First-principles data

* aminated monoclinic HfO2(001), with 3.8 bridging NH2 and 3.8 bridging OH per nm², reaction C6H6N* + H* → aniline at a full inhibitor layer of aniline (bound by aniline + NH2* → C6H6N* + NH3; 3.8 per nm²), 1.06 nm² cell: transition-state theory on ωB97M-V//r²SCAN+rVV10 (remark: r2SCAN+rVV10 missed its lab check on layers' densities and losses; the slab has a lower form) k_B T² d ln k_fwd/dT at 250 °C 0.82 eV, log10 of the forward rate constant in s⁻¹ at 250 °C 5.5, log10(k_−1/s⁻¹) for the reverse step at 250 °C 5.2, E_a,des of the gaseous product at 250 °C (Arrhenius) 1.74 eV, 250 °C desorption rate constant of the gaseous product, as log10(k/s⁻¹) 1.2
* TiN (100), bare, reaction Mo(CO)6 → Mo(CO)5* + CO* at a full inhibitor layer of butanethiol (bound by BuSH → C4H9S* + ½ H2; 5.6 per nm²), surface cell area 1.78 nm²: r²SCAN+rVV10 (remark: not checked against measurements; from a constrained structure, not a true saddle; the reference layer relaxed to a lower form) TS energy relative to separated reactants 4.76 eV, transition-state energy difference between the inhibited and uninhibited surfaces (inhibited − uninhibited, each at its best site) 5.85 eV
* clean W(110) surface, reaction [C7H5O2]* + HfCl4 → Cl* + [C7H5O2]HfCl3* at a full inhibitor layer of benzoic acid (bound by PhCOOH → C7H5O2* + ½ H2; 2.0 per nm²), surface cell area 1.48 nm²: rev-vdW-DF2//r²SCAN+rVV10 (remark: not checked against measurements; a higher saddle may lie on the way; from a constrained structure, not a true saddle; the constraint may raise the top) TS energy relative to separated reactants -0.17 eV, transition-state energy relative to the adsorbed state 0.51 eV
* non-crystalline SiO2 with 4.1 surface OH groups per square nanometer, reaction O-[C3H9Si]* + Ru(EtCp)(NC4H4) → O-Ru(NC4H4)* + [C3H9Si]EtCp (Ru(EtCp)(NC4H4) = (ethylcyclopentadienyl)(pyrrolyl)ruthenium) at a full inhibitor layer of (dimethylamino)trimethylsilane (bound by SiMe3(NMe2) + H* → SiC3H9* + C2H7N; 2.8 per nm²), less one molecule per cell,, surface cell area 1.45 nm², p = 10 Pa: transition-state theory on HSE06-D3(BJ)//r²SCAN+rVV10 (remark: not checked against measurements; a higher saddle may lie on the way; from a constrained structure, not a true saddle; one patch of a glass that a learned potential made; the slab has a lower form; with estimated vibrations) log10(r_net / s⁻¹) per site at 150 °C, competing reactions neglected -43.1, log10(r_net / s⁻¹) per site at 250 °C, competing reactions neglected -35.3, log10(r_net / s⁻¹) per site at 350 °C, competing reactions neglected -30.0